DFT results

Within r2SCAN on r2SCAN+rVV10 geometries, a surface C atom (bonded to 3 H, and to N of the adsorbate; 2.4 Å above the adsorbate-free surface's top heavy atom) beside reacted NF3 (split into CH3F2N (with CH3 from the slab, with no bond to the surface) and F (on Si)) on a-SiO2 (4.1 Si-CH3/nm²) (surface coverage 0.69 nm⁻²) (remark: one small patch, and a learned potential made the glass; other products may be lower) is found to have a ground-state partial charge on C from Bader analysis of 0.31 e and a q_Bader(C) with the core hole (hole charge included) of -0.79 e.
Within r2SCAN on r2SCAN+rVV10 geometries, a C atom (bonded to 2 H and 2 C; 2.9 Å above the adsorbate-free surface's top heavy atom) of intact adsorbed butanal on bare TiN(100) (coverage 0.86 per nm²) (remark: the hole is probably overscreened in this small cell) is found to have a q_Bader(C) with the core hole (hole charge included) of -1.08 e and an adsorbate Bader electron gain in the core-hole state (overstates charge transfer) of 0.44.
A C atom (bonded to 2 H and C, and to 3 Ru of the surface) of intact adsorbed (2,4-dimethylpentadienyl)(ethylcyclopentadienyl)ruthenium on Ru(0001) (clean surface) (surface coverage 0.99 nm⁻²) was studied in r2SCAN on r2SCAN+rVV10 geometries (remark: partly dissociated, with a bond stretched by over 18%), where its ground-state partial charge on C from Bader analysis equals -0.34 e, its q_Bader(C) with the core hole (hole charge included) equals -1.09 e and its adsorbate Bader electron gain in the core-hole state (overstates charge transfer) equals 0.87.
Within r2SCAN on r2SCAN+rVV10 geometries, a C atom (bonded to 2 O and C) of intact adsorbed EtCOOH on non-crystalline Al2O3 carrying 7.2 OH per nm² of surface (surface coverage 0.90 nm⁻²) (remark: one small patch, and a learned potential made the glass; the surface is metastable, as it has a lower form) is found to have a ground-state partial charge on C from Bader analysis of 1.63 e.
A C atom (bonded to 2 H, N and C; one of 4 alike) of intact adsorbed Hf(NEtMe)4 on hydroxylated monoclinic HfO2(-111) surface (2.3 terminal OH/nm², 2.3 bridging OH/nm²) (surface coverage 0.76 nm⁻²) was studied in r2SCAN on r2SCAN+rVV10 geometries, where its ground-state partial charge on C from Bader analysis equals 0.45 e, its q_Bader(C) with the core hole (hole charge included) equals -0.75 e, its adsorbate Bader electron gain in the core-hole state (overstates charge transfer) equals 0.17 and its spread of initial-state C 1s binding-energy shifts over like sites (maximum minus minimum) equals 0.42 eV.
Within r2SCAN on r2SCAN+rVV10 geometries, a C atom (in C7H10Ru; bonded to 3 H and C) of the adsorbed product of the step Si-H* + Ru(EtCp)(dmpd) → Si-Ru(EtCp)* + Hdmpd (dmpd = 2,4-dimethylpentadienyl) on Si(100)-(2×1):H with H–Si–Si–H dimers (surface coverage 0.85 nm⁻²) (remark: the product may have lower forms) is found to have a ground-state partial charge on C from Bader analysis of -0.04 e, a q_Bader(C) with the core hole (hole charge included) of -1.15 e and an adsorbate Bader electron gain in the core-hole state (overstates charge transfer) of 0.17.
A C atom (bonded to 3 H and N; one of 8 alike) of intact adsorbed Hf(NMe2)4 on bare Mo(110) (coverage 0.89 per nm²) was studied in r2SCAN on r2SCAN+rVV10 geometries (remark: the hole is probably overscreened in this small cell; a charge-transfer final state, so the main line may lie higher), where its q_Bader(C) with the core hole (hole charge included) equals -0.77 e and its adsorbate Bader electron gain in the core-hole state (overstates charge transfer) equals 0.76.
Within r2SCAN on r2SCAN+rVV10 geometries, a C atom (in C4H13AlN; bonded to 3 H and C) of reacted AlH3(NEtMe2) (split into C4H13AlN (on Cu) and H (on Cu)) on bare Cu(111) (coverage 1.14 per nm²) (remark: other products may be lower; the hole is probably overscreened in this small cell) is found to have a q_Bader(C) with the core hole (hole charge included) of -1.14 e and an adsorbate Bader electron gain in the core-hole state (overstates charge transfer) of 0.46.
Within r2SCAN on r2SCAN+rVV10 geometries, a C atom (in C6H18N3Zr; bonded to 3 H and N; C-N 1.47 Å; one of 5 alike) of reacted Zr(NMe2)4 (split into C6H18N3Zr (on O and Zr) and C2H6N (on Zr)) on bare monoclinic ZrO2(-111) (coverage 0.75 per nm²) (remark: other products may be lower) is found to have a ground-state partial charge on C from Bader analysis of 0.31 e, a q_Bader(C) with the core hole (hole charge included) of -0.80 e, an adsorbate Bader electron gain in the core-hole state (overstates charge transfer) of 0.18 and a spread of initial-state C 1s binding-energy shifts over like sites (maximum minus minimum) of 0.37 eV.
C incorporated on the S sublattice (CS) in 2H-tungsten disulphide (P6_3/mmc) (2H polytype, at the measured lattice, charge 0, atom: C with 3 W at 2.02 Å and 1 S at 2.62 Å, part of the defect) was studied in DFT (r2SCAN), where its ground-state q_Bader(C) equals -0.98 e.